## Mg3Li2Au in P-3m1, No. 164, -0.75% biaxial strain in the (10-10) plane
PET-OMat-S (machine-learned potential) results
energy relative to the unstrained cell: 0.565 meV/atom
mean in-plane stress, positive in tension: -0.656 GPa

## Mg2Cd2SeTe3 in Fmm2, No. 42, +0.8% biaxial strain in the (001) plane
PET-OMAD-S+D3(BJ) (machine-learned potential) results
energy relative to the unstrained cell: 0.389 meV/atom
mean in-plane stress, positive in tension: 0.243 GPa

## AlBN2 in Cm, No. 8, -0.5% biaxial strain in the (001) plane
GGA-PBE results
energy relative to the unstrained cell: 0.792 meV/atom
mean in-plane stress, positive in tension: -2.670 GPa

## cubic spinel ZnIn2O4, -2% uniaxial strain along [110]
GGA-PBEsol results
energy relative to the unstrained cell: 2.826 meV/atom
uniaxial stress, positive in tension: -3.395 GPa